According to DFT (LDA), a $\mathrm{P_{Sb}}$ center (site 3 of 4) in GaAl$_4$AsSb$_4$ (space group R3m) (site fraction 1/28) (remark: doubtful: it includes the strain energy of another functional's geometry) has a substitutional energy of -0.7 eV. At the HSEsol+SOC level, the (001) surface of LaYBi (space group I4/mmm) (8.9 Å film) (remark: doubtful: it includes the strain energy of another functional's geometry) shows a surface energy σ of 0.8 J/m^2. According to hybrid DFT (HSE06), a (11$\bar{2}$0) slab of Sr$_2$ScBiO$_6$ (space group R$\bar{3}$) (d$_{slab}$ = 11.6 Å) has a surface energy σ of 1.1 J/m^2. At the PET-OMat-S (machine-learned potential) level, BaCuPS$_4$ (space group I$\bar{4}$) shows an enthalpy of formation of -0.8 eV atom⁻¹. At the BEEF-vdW level, a (100) slab of SrGeOSe$_2$ (space group P2$_1$2$_1$2$_1$) (d$_{slab}$ = 7.0 Å) shows an IP of 5.7 eV. At the vdW-DF-C09 level, Ta3C2N (space group Ama2) (remark: doubtful: it includes the strain energy of another functional's geometry) shows a TaN–TaC mixing energy (P$\bar{6}$2m endmembers as reference) of -34.20 meV per atom. At the TM level, a $\mathrm{V_{Sb}}^{×}$ center (site 3 of 5) in Ga$_4$Al$_6$P$_5$Sb$_5$ (space group P1) (40-atom supercell, referenced to the pure elements) (remark: doubtful: it includes the strain energy of another functional's geometry) shows a ΔE$_f$ of 3.1 eV. At the vdW-DF-C09 level, a (010) slab of W$_4$Mo$_4$Cr (space group Fmmm) (d$_{slab}$ = 14.0 Å) shows an electron work function of 4.0 eV.